First-principles data

[B3LYP-D4/C-PCM with 12 explicit outer waters] [Hf(C4H3O6)(OH)2(H2O)]⁻(aq), octahedral, singlet, ligand bound by 1 alcohol O and 2 carboxyl O, protonated at alcohol O; ligand, in any protonation state: L-tartrate: mean bond length from Hf to the ligand's alcohol O = 2.062 Å, mean bond length from Hf to the ligand's carboxyl O = 2.242 Å, mean bond length from Hf to hydroxide = 2.014 Å, mean bond length from Hf to water = 2.199 Å, number of hydrogen bonds donated to the outer waters = 4, number of hydrogen bonds accepted from the outer waters = 8